- P4/nmm BaZrN2(001)/Pm-3m BaSnO3(100) interface: r2SCAN+rVV10 with HSE06 band edges valence band lineup (film measured from the substrate) 1.64 eV, conduction band lineup (film measured from the substrate) 1.04 eV
- Cu(111) in contact with HfO2(−111) (baddeleyite structure): r2SCAN+rVV10 (remark: this method failed a lab check: a work of adhesion's change between two substrates) interfacial work of separation 1.03 J m-2, Wad (capped at 2γ_metal) 1.03 J m-2, equilibrium contact angle 116 degrees
- BiI3 on SnSe2: r2SCAN+rVV10 binding energy per unit area 10.2 meV Å⁻², interlayer spacing 3.65 Å, interface dipole (ID) -0.0397 eV
- F-43m BP(111)B on top of P63/mmc MoS2(0001): r2SCAN+rVV10 interfacial work of separation 0.525 J m-2, shortest nearest-neighbor distance across the interface 1.97 Å, dipole-induced potential shift at the interface 0.511 eV